formula & system & theory & remark & result \\
\hline
4H-silicon carbide & C–H defect pair (C$_{i}$–H$_{i}$), 4H polytype, charge +1, Cs symmetry, local vibrational mode: the 2nd highest of 6, mainly a stretch of C-C & DFT-r2SCAN & - & squared amplitude of the mode's normalized mass-weighted eigenvector on one C atom 1.34 Å from the defect's C 0.54; kinetic energy distribution (KED) fraction for the C atom in the defect 0.38; kinetic energy distribution (KED) fraction for the H atom in the defect 0.07; vibration angle of the defect's C atom with respect to the c-axis 76 ° \\
silicon & Au–F defect pair (Au$_{Si}$–F$_{i}$), charge 0, C1 symmetry, local vibrational mode: the only one found about its light atoms, mainly a stretch of Si-F & DFT-r2SCAN & the ground state's spin is unsure; further local modes may be missing & kinetic energy distribution (KED) fraction for the F atom in the defect 0.63; kinetic energy distribution (KED) fraction for one silicon atom 1.61 Å from the defect's fluorine 0.37; angle between ⟨111⟩ and the displacement of the defect F atom 6 ° \\